Computed values

Calculations on a nanosheet of BiSb3Se2Te4 (space group Cm) (2L) with PBE0@PBE yield a calculated E_g^dir of 1.136 eV.

Calculations on HfPtS4 (space group P2/m) with HSE yield a calculated E_g^dir of 1.841 eV.